DFT results

We ran PET-MAD-S 1.6 (machine-learned potential) on SrPdAuSn2 (P4/nmm) and found that its softest optical mode frequency at q = 0 (negative if unstable) is -30.78 cm^-1.

When W4Cr9 (R-3m) is calculated with DFT-r2SCAN, the formation energy from the elements is 0.28 eV/atom.

As measured, undoped AlN (P63mc) has a band gap of 6.1 eV (direct). When an As_N center in rock-salt AlN (1 of 27 replaced) is calculated with GLLB-SC, the computed widest gap in the density of states around E_F is 5.638 eV and the computed HOMO-LUMO energy gap ΔE_HL is 5.638 eV.

When rhombohedral KAgF6 (R-3m) is calculated with DFT (LDA) (remark: without LO-TO splitting), the maximum zone-center phonon frequency (no LO-TO splitting) is 620 cm^-1.